DFT results

We ran r2SCAN+rVV10 on monoclinic Hf0.5Zr0.5O2, space group P21/c, with La on 12.5% and Mo on 6.25% of cation sites (unstressed, disorder represented by a single Hf13Zr13La4Mo2O64 quasirandom cell) (remark: the monoclinic phase is strongly distorted) and found that its effective coordination number of Mo is 5.3, its mean bond length of Mo is 1.892 Å, its effective coordination number of O is 2.9 and its mean bond length of O is 2.104 Å.